Calculated properties

MgYAuGa (F-43m), -1% uniaxial strain along [110] / r2SCAN+SOC (remark: doubtful) / electronic DOS in a window of about ±0.2 eV centered on the Fermi energy 0.316 states/eV per atom / mean magnitude of the group velocity on the Fermi surface 8.655 10⁵ m/s
tetragonal Al1 Pt1 Rh1 Ti1 (I4̄m2) / SCAN (remark: doubtful: the average over energy may be far from the value at the Fermi level itself, and can even change the other way) / electronic DOS in a window of about ±0.2 eV centered on the Fermi energy 0.274 states/eV per atom